DFT results

At the r2SCAN+rVV10 level, Cs3LaP2S8 [P2_1] shows a formation enthalpy of -1.33 eV atom⁻¹.
According to r²SCAN, In8GaBi2 [Immm] has a CIE L* of 93, an a* coordinate in CIELAB color space of 0.00, a CIE b* of 1 and a CIELAB chroma C* of 1.
At the r2SCAN+rVV10 level, AsClF2 [Ama2] shows a formation enthalpy of -1.80 eV atom⁻¹.
At the HSE06 level, C19H16FeOS [P1] shows a calculated band-gap energy of 3.90 eV.
According to r²SCAN, MnHf2S4 [C2/m] has a bulk modulus K of 76 GPa.
According to r2SCAN + SOC, TiNb3O6 [R-3] has a valence-band spin splitting of 0.00 meV, a spin-splitting parameter α of the valence band of 0.00 eV Å, a magnitude of the conduction-band spin splitting of 0.00 meV and a spin-splitting coefficient α_CB of 0.00 eV Å.
According to r²SCAN, Fe3Ge4 [C2/m] has an atomic volume of 14.9 Å³ per atom.
According to r2SCAN+rVV10, Bi5O7F [C2/m] has an average QTAIM atomic volume of Bi of 21.2 Å³, an average QTAIM atomic volume of O of 14.0 Å³ and an average QTAIM atomic volume of F of 17.8 Å³.
According to r2SCAN+rVV10, Rb2CrNpSe4 [P2/m] has a calculated E_g (insulating spin channel) of 2.40 eV.
At the r2SCAN+rVV10 shifted to the HSE06 gap level, C20H10N4O2 [P-1] shows a n(589 nm) at 24° from the a axis of 1.62, a n(589 nm) at 42° from the b axis of 2.31 and a principal index of refraction at λ = 589 nm with vibration direction 36° from c of 3.70.
At the r²SCAN level, Ti4V3Cr5 [Amm2] shows a worst-axis resistivity scaling figure of merit ρ_0 × λ of 50.6 ×10⁻¹⁶ Ω m².
At the r²SCAN level, ZrTa3Ru4 [Pmmm] shows a plasma frequency ω_p of 4.48 eV, a root mean square (RMS) electron velocity on the Fermi surface of 4.16 ×10⁵ m/s, a ρ·λ of 11.2 ×10⁻¹⁶ Ω m², a minimum plasma energy ħω_p of 3.80 eV, a maximum plasma frequency of 4.97 eV and a ρλ product along the best axis of 9.61 ×10⁻¹⁶ Ω m².
According to r2SCAN+rVV10, Tm2GeI2 [R-3m] has a magnitude of C_Q(I) of 14.2 MHz and a highest NQR transition frequency for I of 4.27 MHz.
At the HSE06 level, Ra3V2S8 [R-3m] shows a calculated band-gap energy of 2.25 eV.
At the r²SCAN level, Sr3MgIn3 [C2/m] shows a formation enthalpy of -0.48 eV atom⁻¹.
According to r²SCAN, In (indium) [Cmcm] has a reflectance at a wavelength of 450 nm of 90 %, a reflectance at a wavelength of 550 nm of 90 %, a reflectance at a wavelength of 633 nm of 89 % and a reflectance at a wavelength of 650 nm of 89 %.
At the r²SCAN level, La8Co3Ni2 [C2/m] shows an occupation n_3d per Ni atom of 8.9 and a band center ε_3d − E_F of occupied Ni states of -2.19 eV.
According to r2SCAN+rVV10 shifted to the HSE06 gap, Rb3KAg2Sb2 [Pm] has a n(589 nm) at 37° from the a axis of 2.78, a refractive index at 589 nm for light polarized along b of 3.45 and a principal index of refraction at λ = 589 nm with vibration direction 51° from c of 3.58.
According to r²SCAN, Ca2Ni4Ge3P [P-4m2] has a real part ε_1 of the complex permittivity for 633 nm light of -5.9 and an imaginary permittivity ε″ at 633 nm of 10.
According to r²SCAN, HfMnRhPt [I-4m2] has a magnitude of C_Q(Mn) of 12.1 MHz, a highest NQR transition frequency for Mn of 3.63 MHz, a main component V_zz of the EFG tensor at Rh of -2.45 ×10²¹ V/m² and a Rh quadrupolar asymmetry parameter η_Q of 0.00.
According to r²SCAN, BaRhRuO6 [P312] has an atomic volume of 14.8 Å³ per atom.
At the r2SCAN+rVV10 level, PuI2 [P6_3mc] shows a D(E_F) of 0.62 per eV per atom.
According to r2SCAN shifted to the HSE06 gap, ordered Sr2MgW0.4Mo0.6O6 [C2/m] has a long-wavelength limit of the optical refractive index n_∞ of 2.12, an optical permittivity ε_opt of 4.48, a refractive index at 589 nm of 2.19, a long-wavelength Δn of 0.006, a birefringence (λ = 589 nm) of 0.005 and a ν_d of 19.
At the r²SCAN level, Ca3Ag2Ga7 [R-3m] shows a plasma frequency ω_p of 5.47 eV, a root mean square (RMS) electron velocity on the Fermi surface of 7.91 ×10⁵ m/s, a ρ·λ of 13.9 ×10⁻¹⁶ Ω m², a minimum plasma energy ħω_p of 4.15 eV, a maximum plasma frequency of 6.02 eV and a ρλ product along the best axis of 11.9 ×10⁻¹⁶ Ω m².